DFT results

Within PET-OMat-S (machine-learned potential), Zn$_{2}$OSe in No. 122 is found to have a lowest optical phonon at the zone centre (negative if imaginary) of 82.71 cm⁻¹.
Within PBEsol, Cd5Se3Te2 in Imm2 (on the lattice of Hg5Se3Te2) is found to have a lowest optical phonon at the zone centre (negative if imaginary) of 31.05 cm⁻¹.
NiRu$_{3}$ in No. 12 was studied in r²SCAN, where its lowest optical phonon at the zone centre (negative if imaginary) equals 103.5 cm⁻¹.
CaO$_{4}$Br$_{2}$ in No. 68 (lattice parameters set to SrO$_{4}$Br$_{2}$ values) was studied in rVV10, where its lowest optical phonon at the zone centre (negative if imaginary) equals 70.24 cm⁻¹.
Within PBEsol, Zr$_{2}$CoSi$_{2}$ in No. 12 (ε = +1.6% along [010], all other strain components zero) is found to have a lowest optical phonon at the zone centre (negative if imaginary) of 118.9 cm⁻¹.
MgCdO$_{2}$ in No. 122 was studied in r²SCAN, where its lowest optical phonon at the zone centre (negative if imaginary) equals 101.9 cm⁻¹, its mean lattice thermal conductivity at 300 K equals 13.62 W/(m K), its lattice thermal conductivity across the c axis at 300 K equals 13.88 W/(m K), its lattice thermal conductivity along the c axis at 300 K equals 13.12 W/(m K) and its mean lattice thermal conductivity at 300 K with a single isotope of each element equals 14.24 W/(m K).
tantalum phosphide in No. 109 (-1.6% [110] uniaxial strain) was studied in r²SCAN, where its lowest optical phonon at the zone centre (negative if imaginary) equals 142.1 cm⁻¹.
ditungsten nitride in No. 166 (pressure: 8 GPa) was studied in PBEsol, where its lowest optical phonon at the zone centre (negative if imaginary) equals 105.7 cm⁻¹.
Within r²SCAN, Si3C in P-3m1 (+2% uniaxial strain along [11-20]) is found to have a lowest optical phonon at the zone centre (negative if imaginary) of 96.19 cm⁻¹.
Within SevenNet-0 (machine-learned potential), Sc$_{2}$ZrPdPt$_{2}$ in No. 15 (biaxial ε$_{∥}$ = -1%, (001) plane) is found to have a lowest optical phonon at the zone centre (negative if imaginary) of -45.77 cm⁻¹.
Within PBEsol, MgRuCuSi in No. 216 is found to have a lowest optical phonon at the zone centre (negative if imaginary) of 148.8 cm⁻¹, an electron-phonon coupling constant λ of 0.474 and an electrons' mean free path at 300 K of 6.225 nm.
Cr$_{2}$Ge$_{2}$STe$_{3}$ in No. 160 was studied in r²SCAN, where its lowest optical phonon at the zone centre (negative if imaginary) equals -68.98 cm⁻¹.
Al$_{3}$Ga$_{2}$PAs$_{4}$ in No. 44 was studied in PBEsol, where its lowest optical phonon at the zone centre (negative if imaginary) equals 65.32 cm⁻¹.
TaW$_{5}$ in No. 65 (-1.2% [001] uniaxial strain) was studied in EAM (force field), where its lowest optical phonon at the zone centre (negative if imaginary) equals 123.4 cm⁻¹.
Within rVV10, WTiSe3Te in P3m1 (-3% biaxial strain in the (0001) plane) is found to have a lowest optical phonon at the zone centre (negative if imaginary) of 13.54 cm⁻¹.
Sr$_{2}$YAlAg$_{2}$Se$_{6}$ in No. 8 was studied in r²SCAN, where its lowest optical phonon at the zone centre (negative if imaginary) equals 20.17 cm⁻¹.